Calculated properties

According to PET-MAD-S 1.6 (machine-learned potential), SrAgZn in P-62m has a lowest zone-center optical phonon frequency (negative if imaginary) of 36.49 cm^-1.
At the PET-OMat-S (machine-learned potential) level, tetragonal Nb₄Ge₄BiSb₃ in I4mm shows a lowest zone-center optical phonon frequency (negative if imaginary) of 88.68 cm^-1.
At the DFT (PBEsol) level, rhombohedral Ti₂SbBi in R3̄m shows a lowest zone-center optical phonon frequency (negative if imaginary) of 111.8 cm^-1.
According to PET-OMat-S (machine-learned potential), Cu8Ga in I4/mmm has a lowest zone-center optical phonon frequency (negative if imaginary) of 133.8 cm^-1.